{"compound": "ScAl", "space_group": "No. 221", "system": "vacancy-mediated Be diffusion, substitutional on the Sc site, paired with V_Sc", "method": "DFT-r2SCAN", "remark": "not checked against measurements; may not be converged with the cell's size", "binding energy of the solute–vacancy pair (positive values mean binding) [eV]": 0.19}
{"compound": "the reaction RuOF4* → RuOF3* + F* on Ru(0001) precovered with 5.9 CH3 per nm²", "system": "1.02 nm² cell", "method": "rev-vdW-DF2", "remark": "this method missed its lab check on clean surfaces' barriers; the saddle has no imaginary mode on a rigid slab; any barrier to entering the layer is left out", "saddle-point energy with respect to the gaseous reactant [eV]": -3.95}
{"compound": "second intermediate in the aqueous cleavage of the Si-O bond of Si(NH2)3-OSiH3 (a cluster model of silicon oxynitride) by H3PO4 with H3O⁺", "system": "3 further explicit waters, etchant at 1 mol/L, its parts already together, associative path; at this point: adduct", "method": "B3LYP-D4/C-PCM", "internuclear distance of the scissile Si–O bond to the leaving group [Å]": 1.613}
{"compound": "otherwise clean pseudomorphic Si0.5Ge0.5(001)-2×1 on Si (−2.0% in-plane strain)", "system": "reaction SnH2* → SnH* + H* (decomposition of an adsorbed fragment; the group's H moves to a surface Si atom that is two bonds from its site) bridging the two atoms of one dimer (Si and Si), surface supercell of 2.36 nm²", "method": "r²SCAN+rVV10", "remark": "one random arrangement of the alloy", "d(H–Si) at the TS (bond formed) [Å]": 1.98, "R(Sn-H) in the transition-state geometry, bond broken [Å]": 1.87, "ν_i(TS), lower bound [cm⁻¹]": 166}
{"compound": "amorphous GaZnO_x (Ga/Zn = 1/2)", "system": "Ga atom (bonded to 4 O; 3.93 Å from the defect) at an O vacancy holding one H (charge -1; as H on metal; the missing O was bonded to 1 Ga and 2 Zn; nearest metals Zn at 1.3 Å, Zn at 2.0 Å, Ga at 2.7 Å, Ga at 3.2 Å and Ga at 3.4 Å)", "method": "HSE06 on r²SCAN geometries", "remark": "such values missed their lab check; a learned potential made the glass; metals trap two of the electrons, and in HSE06 such forms are almost never as stable as charge +1; the sign means little, as η is near 1", "gallium-71 quadrupolar coupling C_Q [MHz]": -17.6}
{"compound": "α-cristobalite SiO2(101) with 4.9 Cl per nm²", "system": "etch step (*O)3SiCl + HCl(g) + H2O(g) → (*O)2SiCl2 + *OH + H2O(g) (HCl breaking the Si-O back bond, with H2O as the proton's relay), 1.63 nm² cell", "method": "HSE06-D3(BJ)//r²SCAN+rVV10 with a ωB97M-V cluster correction", "remark": "r2SCAN+rVV10 missed its lab check on barriers; a better way to the gas may need less", "overall activation barrier including desorption (largest uphill energy difference from any state to a later one) [eV]": 1.89}
{"compound": "reaction 3/2 [Cu(iPr-amd)]2(g) + 4 Al(CH3)3(g) → Cu3Al(s) + 3 Al(iPr-amd)(CH3)2(g) + 3 C2H4(g) + 3 H2(g)", "system": "iPr-amd: N,N'-diisopropylacetamidinate", "method": "r²SCAN+rVV10//rev-vdW-DF2", "remark": "this method missed its lab check, putting depositions too far uphill", "ΔE_rxn (electronic) [eV]": -4.02, "Gibbs free energy of reaction at 200 °C and 1 bar partial pressure of each gas [eV]": -6.03, "Gibbs free energy of reaction at 300 °C and 1 bar partial pressure of each gas [eV]": -6.37, "Gibbs free energy of reaction at 400 °C and 1 bar partial pressure of each gas [eV]": -6.70}
{"compound": "amorphous GaZnO_x (Ga/Zn = 2/1)", "system": "Ga atom (neighbours O at 1.84, 1.89 and 2.14 Å; H at 1.80 Å; nearest metal Zn at 2.70 Å; 1.8 Å from the defect) with the most spin in its sphere at an O vacancy holding one H (charge 0; as H on metal; the missing O was bonded to 2 Ga and 1 Zn; nearest metals Ga at 1.8 Å, Zn at 2.0 Å, Ga at 2.4 Å, Ga at 2.6 Å and Zn at 3.2 Å)", "method": "LAK on r²SCAN geometries", "remark": "not checked against measurements; a learned potential made the glass; it may ionize in a larger cell; the isotropic part lacks core polarization; this form is never the stable one in HSE06", "isotropic hyperfine coupling a_iso of gallium-69 [MHz]": 2492, "principal value of A(⁶⁹Ga) with the smallest magnitude [MHz]": 2419, "principal ⁶⁹Ga hyperfine coupling constant of intermediate magnitude [MHz]": 2427, "⁶⁹Ga hyperfine coupling A_zz (largest-magnitude principal value) [MHz]": 2630}
{"compound": "gaseous nitrogen (N2)", "system": "N atom (bonded to N; one of 2 alike), gas phase, single molecule", "method": "CCSD(T) with a fixed core hole on r²SCAN+rVV10 geometries", "N 1s core-level shift with respect to N bound to 3 H atoms in gaseous NH3 [eV]": 4.38}
{"compound": "Si on Ga's site with added H near the interface of Al2O3 on cation-terminated In0.5Ga0.5As(001)", "system": "In0.5Ga0.5As side, 3.7 Å from interface 1, i.e. the upper (001) face of In0.5Ga0.5As with cation termination meeting Al2O3", "method": "DFT-HSE06", "remark": "one site in one model; shallow levels aren't counted; the passivant doesn't stay bonded at the defect; includes a wider rearrangement of the stack", "stable charge state at the VBM of In0.5Ga0.5As [e]": 2, "thermodynamically stable charge state at E_F = E_CBM in In0.5Ga0.5As [e]": 0.00}
{"compound": "diamond (carbon)", "system": "Cl_C, q = +2, spin S = 1/2", "method": "r²SCAN + T-matrix", "remark": "not checked against measurements; leaves out scattering by the defect's spin or reorientation", "f_res,min from the phonon scattering phase shifts, sharp or broad resonance [THz]": 7.8}
{"compound": "adsorbate-free Mo(110)", "system": "band of the C-H stretch of CH3 bonded to Al and Mo (the higher in wavenumber of 2 such; one mode per cell) at the reacting site after the step AlHMe2 → AlMe2* + H*, simulation cell of 1.1 nm²", "method": "r²SCAN+rVV10", "remark": "such values missed their lab check in r2SCAN+rVV10; the product may have lower forms", "harmonic vibrational frequency [cm⁻¹]": 3014, "ν_anh (Morse estimate) [cm⁻¹]": 2883, "harmonic frequency with H replaced by D [cm⁻¹]": 2192}
{"compound": "La-doped antipolar orthorhombic Pbca ZrO2 with 6.25% La on the cation sites and 1.56% charge-compensating O vacancies on the O sites", "system": "ε_xx = ε_yy = 0% referred to the polar phase's (111) plane, this phase's own lowest-energy orientation, one SQS realization, Zr30La2O63", "method": "DFT-PBEsol", "remark": "not checked against measurements", "shortest pseudocubic lattice parameter [Å]": 5.054, "intermediate pseudocubic lattice constant [Å]": 5.111, "max(a_pc, b_pc, c_pc) [Å]": 5.276}
{"compound": "clean (111) surface of Cu2O", "system": "surface Cu atom (bonded to O, and to F of the adsorbate; 0.7 Å below the adsorbate-free surface's top heavy atom) beside reacted HF (split into F (on Cu) and H (on O)), coverage 0.81 × 10¹⁴ cm⁻²", "method": "r²SCAN ΔSCF on r²SCAN+rVV10 geometries", "remark": "its lab check passed, but had no case like this; another termination may be more stable; the surface is metastable, as it has a lower form; includes a rearrangement of the slab; its calibration, in a metal, may not carry over; other products may be lower; less sure for a transition metal in a compound", "E_B(Cu 2p3/2) (adsorbate-free surface E_vac = 0, calibrated to one experimental line) [eV]": 937.36}
{"compound": "fluorinated MgO(111) surface, 13.1 bridge-bonded F per nm², carrying 6.6 adsorbed HF per nm²", "system": "cell area 0.92 nm²", "method": "HSE06//r²SCAN+rVV10", "remark": "a rebuilt layer, which a real surface needn't reach", "highest occupied energy level in the top half of the slab with respect to vacuum [eV]": -8.43, "LUMO level of the upper half of the slab relative to vacuum [eV]": -1.85}
{"compound": "amorphous InGaZnO_x (In/Ga/Zn molar ratio 2/1/3)", "system": "nearest metal to an H on metal at an O vacancy holding one H (charge +1)", "method": "DFT-r2SCAN", "remark": "such values missed their lab check, which had only other elements; a learned potential made the glass; some sites include a lasting rearrangement of the glass", "¹¹⁵In C_Q magnitude (mean of 7 In sites) [MHz]": 221, "magnitude of the ¹¹⁵In NQCC C_Q, lowest of 7 In-occupied sites [MHz]": 104, "max abs(C_Q) for ¹¹⁵In over 7 sites where that atom is In [MHz]": 414, "1σ scatter of absolute ¹¹⁵In C_Q values over 7 sites occupied by In [MHz]": 100, "mean magnitude of the nuclear quadrupole coupling constant C_Q of ¹¹⁵In over the 4 sites bonded to 4 O and 1 H [MHz]": 281, "mean magnitude of the nuclear quadrupole coupling constant C_Q of ¹¹⁵In over the 3 sites bonded to 5 O and 1 H [MHz]": 142}